Computed values

* ZnInGaO₄ (zinc indium gallium oxide) (R3m, No. 160), Se substitutional on O, ordered cell, site: O, coordination: 1 Ga + 3 Zn, charge: 0, defect conc.: 1E+20 cm-3: r²SCAN + T-matrix and Boltzmann transport (remark: this method missed its lab check; the real, disordered material conducts heat much less well) mean phonon-defect scattering rate from the force-constant change alone (0.5 THz) 0.0059 ns⁻¹, mean phonon-defect scattering rate from the force-constant change alone (1.5 THz) 1.4 ns⁻¹